| crystal | symmetry | system | theory | remark | harmonic mean of the directional hole effective masses [m_0] |
|---|---|---|---|---|---|
| CdZn7O8 | P3m1 | - | r2SCAN meta-GGA | - | 0.512 |
| Ge2BiNbO6 | R3 | - | optB88-vdW | - | 0.776 |
| CuBSSe | Cc, monoclinic | at 16 GPa | GLLB-SC | - | 0.346 |
| C₁₆H₁₄IN₃Te₂ | P1, triclinic | - | r²SCAN+rVV10 | doubtful: the cell isn't fully relaxed | 2.476 |